DFT results

rev-vdW-DF2 predicts that RhO2 [R-3m] has an average volume per atom of 12 A^3/atom.

hybrid DFT (HSE06) predicts that Sc4CdCu2Zn [R-3m] (+1.5% equibiaxial strain in (0001)) has a calculated VBM–CBM gap of 0.0 eV.